Simulation summary

r2SCAN predicts that an extra tantalum atom in fluorosilicate glass (SiOF) with F content of 7% (charge +1 e, most stable site in each amorphous cell, cell-averaged) (remark: this method missed its lab check; the glass is a bond-switching model) has a dNN of Ta of 1.85 Å.